Simulation summary

Calculations on the (001) surface of Ti3CuAl2 (P2/m) (6.8 Å film) with DFT (PBEsol) yield a calculated electronic band gap of 0.00 eV.

Calculations on a neutral vacant titanium site (VTi) in orthorhombic ordered Zr0.5Ti0.5Si (Pmc21, No. 26) (32-atom cell, from the pure elements) with MACE-MPA-0 (machine-learned potential) yield a formation energy E_f of 3.17 eV.

Calculations on a neutral vacant titanium site (VTi) (next to 6 S) in trigonal TiSSe (P-3m1, No. 164) (24-atom cell) with GFN1-xTB (tight binding) (remark: doubtful: it relaxed to a cell whose proportions differ from the given one's by over 8%) yield a DOS near E_F (about ±0.4 eV) of 0.993 states/eV per atom.

Calculations on the (001) surface of Pb (Fm-3m) (12.3 Å film) with DFT (PBEsol) yield a work function φ of 3.82 eV. When Pb (Fm-3m) is measured, the work function is 4.04 eV.

Calculations on rhombohedral YScAl2O6 (R3, No. 146) with r2SCAN+rVV10 yield a V/N of 10.5 Å³/atom.

Calculations on the (10-10) wurtzite ZnSe surface (10.3 Å film) with DFT (PBEsol) yield an E_surf of 0.36 J m-2. As measured, ZnSe (F-43m) has a surface energy of 0.6 J/m² ((110) face, fracture energy, fracture experiments).

With PBE0@PBE, we obtain for the (11-20) rhombohedral ordered Mg0.5Zn0.5Te surface (R3m, No. 160) (8.8 Å film) an electron affinity χ of 2.77 eV.

With DFT (PBEsol), we obtain for a neutral antimony antisite on the indium site (SbIn) (site 4 of 4) in monoclinic In6SbAs4P (Cm, No. 8) (36-atom cell) (remark: doubtful) a total spin moment m_s of the cell of 0.217 μ_B and a maximum local spin moment of 0.032 μ_B.

With PET-OMAD-S (machine-learned potential), we obtain for a neutral vacant hafnium site (VHf) in epsilon-HfH2 (I4/mmm, No. 139) (48-atom cell, H-rich) a formation energy E_f of 0.20 eV.

With WC, we obtain for neutral interstitial fluorine (F_i) in monoclinic ordered GaAs0.8Sb0.2 (Cm, No. 8) (30-atom cell, from the pure elements) (remark: doubtful: it includes the strain energy of another functional's geometry) a formation energy E_f of -2.22 eV.

With r2SCAN meta-GGA, we obtain for Pt2Sn3 (P63/mmc) a DOS near E_F (about ±0.4 eV) of 0.302 states/eV per atom.

With vdW-DF-cx, we obtain for a (11-20) slab of HfSiC2 (about 10 Å thick (on the ordered crystal's own axes), with Ti for the outermost Hf) an electron affinity χ of 3.31 eV.